Crystal & System & Theory & Remark & Diffusion energy barrier ΔE$_{diff}$ (top of the easiest pathway through the glass, with the lowest-energy site as zero) [eV] \\
\hline
glassy TiSi$_{2}$O$_{6}$ & one He atom, at one cell's bottleneck, in a ring of 2 Ti, 4 Si and 6 O atoms, centred 2 Å from the nearest atom of the undisturbed glass, closest contact He to O 2.32 Å & r2SCAN on r2SCAN+rVV10 geometries & not checked against measurements; a learned potential made the glass; counted from a lower form of the glass & 0.31 \\
glassy LaAlO$_{3}$ & one N2 molecule, diffusion bottleneck in a single cell, its center 1.44 Å from the closest atom of the guest-free glass, closest contact d(N–O) = 2.56 Å & rev-vdW-DF2 on r2SCAN+rVV10 geometries & not checked against measurements; a learned potential made the glass; bonds of the glass change; what the saddle joins is unconfirmed; the barrier is only a lower bound for its path; a lower path may be missing; counted from a lower form of the glass; the top is approximate, as no saddle converged & 2.18 \\